DFT results

| Crystal | System | Method | Remark | Result |
|---|---|---|---|---|
| vacuum-separated ZrO2 (111) slab containing 5 cation planes and constructed from the non-centrosymmetric orthorhombic structure (space group Pca2_1) | bulk P along [001], HF surface density of 1 per 46 Å² on each of the two faces | r2SCAN+rVV10 | not checked against measurements; it may have no barrier to the lower form; only metastable | mean cation–O bond length for 4-coordinate O on the positively polarized surface 2.22 Å; mean Bader partial charge on oxygen atoms bridging 4 cations at the face toward which the polarization points -1.36 e; mean bond length ⟨d⟩ between OH and its 2 cation neighbours on the face with positive bound charge 2.16 Å; average Bader charge of OH coordinated to 2 cations on the positively polarized surface -0.67 e |
| vacuum-separated HfO2 (001) slab containing 12 cation planes and constructed from the non-centrosymmetric orthorhombic structure (space group Pca2_1) | polar axis [001], positive face: F⁻ added, negative face: O → F, 1 each per 26 Å² | r2SCAN+rVV10 | not checked against measurements | mean cation–O bond length for 4-coordinate O on the positively polarized surface 2.18 Å; mean Bader partial charge on oxygen atoms bridging 4 cations at the face toward which the polarization points -1.35 e |